GaMg4Zn, thin (110)-oriented layer, slab thickness of about 12 Å / WC / E_vac − EF 3.4 eV
CsGaSe2 in C2/c, #15 / r²SCAN+SOC (remark: doubtful: it includes the strain energy of another functional's geometry) / formation energy -1.2 eV atom⁻¹
D03 Ta3W in Fm-3m, (110) surface, 9.2 Å film / HSE12 / density of electronic states g(E) within roughly 0.2 eV on either side of the Fermi level 0.754 states/eV per atom
Ca6AgGa5 in Cmmm / r2SCAN (remark: doubtful: it includes the strain energy of another functional's geometry) / formation energy -0.4 eV atom⁻¹